| Formula | Symmetry | Functional | Density [g/cm³] | Energy above competing phases [meV/atom] | Cohesive energy [eV/atom] | States at Fermi level [per eV per atom] |
|---|---|---|---|---|---|---|
| Hf2Se | P6_3/mmc | r²SCAN | 11.56 | -43 | 6.02 | 0.35 |